Calculated properties

| formula | space group | case | theory | remark | result | experimental value |
|---|---|---|---|---|---|---|
| AlSb (aluminum antimonide) | F-43m | (110) biaxial strain, ε_∥ = +2.4%, ε_⊥ = 0 | N12-SX | - | calculated E_g (direct) 1.885 eV | unstrained AlSb (F-43m): smallest direct gap = 2.3 eV (300 K) |
| Al6Ir2CoTi3 | Cmmm | - | PET-OMat-S (machine-learned potential) | - | E_f -0.6 eV per atom | - |
| Al4GdY | F-43m | - | hybrid DFT (HSE06) | - | D(E) averaged from about 0.2 eV below to about 0.2 eV above E_F 0.413 states/eV per atom; spin polarisation near the Fermi level -36.13 %; maximum spin magnetic moment on a single atom 7.383 μB | - |
| ordered Ge0.375Si0.625 | R3m | -0.8% uniaxial deformation along [0001] | Tersoff (force field) | - | cell volume per atom 21 Å³ per atom | - |
| ordered CuAl0.5Ga0.5O2 | P-3m1 | superlattice, 1/1 stacking | revTPSS | doubtful: it includes the strain energy of another functional's geometry | E_f -1.7 eV per atom | - |
| LaPdAs | F-43m | - | PET-OMat-S (machine-learned potential) | without LO-TO splitting | highest Γ-point phonon frequency 145 cm^-1 | - |
| FeInF6 | P-1 | - | hybrid DFT (HSE06) | doubtful: two programs disagree under PBEsol | cell length a 5.468 Å; unit cell dimension b 5.468 Å | - |
| ordered In0.5Ga0.5Se | P3m1 | under 0.5 GPa | r²SCAN+D3(BJ) | - | calculated VBM–CBM gap 0.9 eV | - |
| PtZr2S3Se3 | P3m1 | - | HSE06+D3(BJ) | - | bulk modulus B 51 GPa | - |
| LiCsS | P-6m2 | - | HSE12 | - | calculated VBM–CBM gap 3.8 eV | - |
| FeYB2O6 | R-3 | - | hybrid DFT (HSE06) | not the ground state | cell length a 4.787 Å; cell parameter along the c axis 15.64 Å; density 4.211 g/cm^3; mean nearest-neighbour (NN) spacing 1.531 Å | - |
| Ni2MgB2 | I4/mmm | - | DFT (r2SCAN) | - | cell volume per atom 10 Å³ per atom | - |
| ordered SnS0.5Te0.5 | R-3m | - | hybrid DFT (HSE06) | - | calculated VBM–CBM gap 0.0 eV | - |
| HfZnN2 | I-42d | biaxial ε_∥ = +2.4%, (001) plane | hybrid DFT (HSE06) | - | calculated E_g (direct) 3.912 eV | - |
| InCl | Cmcm | +0.75% biaxial strain in the (001) plane | DD-RSH-CAM | - | calculated VBM–CBM gap 2.0 eV | - |
| ordered Cd0.5Hg0.25Zn0.25S0.25Te0.75 | Amm2 | - | mTASK | - | calculated E_g (direct) 1.025 eV | - |
| Li2CdZnAs2 | R3m | - | DFT-LDA | - | elastic stiffness constant C33 121.3 GPa; elastic stiffness constant C44 37.12 GPa; Poisson's ratio from the Hill-averaged bulk and shear moduli 0.238; v_L (polycrystal) 4.653 km/s; transverse wave speed c_T in a polycrystalline solid 2.729 km/s; Debye temperature derived from elastic moduli 342.9 K | - |
| CdKSbCl6 | P312 | - | DFT (r2SCAN) | - | ε_s 12 | - |
| SnZnPtRh | Pmmm | - | hybrid DFT (HSE06) | - | calculated VBM–CBM gap 0.0 eV | - |
| Sn2PtS3Se3 | P3m1 | +2.4% uniaxial strain along [0001] | DFT-LDA | doubtful: it relaxed to a cell whose proportions differ from the given one's by over 8% | strain energy per atom 1.166 meV atom⁻¹; uniaxial stress (+ tensile, − compressive) 0.703 GPa | - |
| ZnCuIr2 | P4mm | - | vdW-DF2 | - | cell volume per atom 15 Å³ per atom | - |
| Hf2GeN4 | P-3m1 | - | SevenNet-0 (machine-learned potential) | - | frequency of the lowest Γ-point optical mode (negative values denote imaginary frequencies) 50.36 cm^-1 | - |
| MoNbSi2 | P3m1 | in the NbMoAs2 lattice | DFT (r2SCAN) | doubtful | ρ_ph(300 K) in the ab plane 76.60 uOhm cm; phonon contribution to the c-axis resistivity at 300 K 200.7 uOhm cm; λ 0.368; mean free path of electrons at 300 K 3.610 nm | - |
| Ag2TiS3 | Cc | - | DFT (PBEsol) | doubtful | orientationally averaged electronic relative permittivity ε_r,∞ 10.27; directionally averaged long-wavelength refractive index 3.204 | - |